DFT results

r2SCAN+rVV10 run on Nb, (001) film, about 12 Å thick finished: DOS within ~0.2 eV of E_F = 1.206 states/eV per atom
DFT-PBE run on Ta2O5, (010) film, about 13 Å thick, with S for the outermost O finished: DOS within ~0.2 eV of E_F = 0.541 states/eV per atom